evGW0@r2SCAN run on ScAlN2 [P-4m2], -2% biaxial strain in the (001) plane (remark: doubtful: the pseudopotential, basis or grid may have caused an error) finished: calculated lowest direct band-gap energy E_dir = 4.610 eV
LDA run on beryllium copper indium telluride (Be2CuInTe4) [I-42m] finished: C13 = 46.46 GPa, C33 = 87.36 GPa, C44 = 39.27 GPa, VRH Poisson's ratio = 0.286, longitudinal wave velocity of the polycrystalline aggregate = 4.107 km/s, transverse acoustic velocity vT in polycrystalline form = 2.248 km/s
PBEsol run on Cd2Al3InO8 [R-3m] finished: bulk modulus = 168 GPa
vdW-DF3-opt1 run on Ta2MoN3 [R32], -1% uniaxial strain along [0001] finished: average volume per atom = 10 Å³ per atom
HSE06 run on CuInAg intermetallic [P21/m] (remark: doubtful: it includes the strain energy of another functional's geometry) finished: formation enthalpy = 0.0 eV atom⁻¹
OFR2 run on CdZn3Se3Te [Cm] finished: CBM effective mass = 0.10 m₀
HSE06 run on B2Al4N5As [P3m1] finished: electronic density of states near the Fermi level (within about 0.4 eV) = 0.061 states/eV per atom
r2SCAN run on nickel zirconium oxide (NiZrO3) [R-3], +1% biaxial strain parallel to (10-10) (remark: without LO-TO splitting) finished: highest-frequency Γ mode without LO–TO splitting = 655 1/cm